Computed values

* T-phase (P42/nmc) Hf0.5Zr0.5O2 (101) film with 6 layers of metal ions and vacuum on both sides, indexed on a 3.6 × 3.6 × 5.2 Å cell, Hf and Zr in alternate planes, with 2 H2O taken up on each face, doped with 1 Si for Hf per 45 Å² cell, dopants in the outermost cation layer at the face with the higher vacuum level before doping: LDA on r²SCAN+rVV10 geometries (remark: not checked against measurements) energy to dissolve Si, consuming low cristobalite and producing monoclinic HfO2 0.241 eV per Si
* T-phase (P42/nmc) ZrO2 (101) film with 6 layers of metal ions and vacuum on both sides, indexed on a 3.6 × 3.6 × 5.2 Å cell, with 2 H2O taken up on each face, doped with 1 Si for Zr per 45 Å² cell, dopants in the outermost cation layer: LDA on r²SCAN+rVV10 geometries (remark: not checked against measurements) energy to dissolve Si, consuming low cristobalite and producing monoclinic ZrO2 -0.152 eV per Si
* a free-standing (111) film of 6 cation layers cut from polar orthorhombic (Pca21) HfO2, polar axis c, 1×2 cell, with 2 × (OH⁻ added on the positive face and H⁺ added on the negative face), doped with 1 Si for Hf per 90 Å² cell, dopants in the outermost cation layer at the polarization's negative face: PBEsol on r²SCAN+rVV10 geometries (remark: not checked against measurements) energy to dissolve Si, consuming low cristobalite and producing monoclinic HfO2 0.796 eV per Si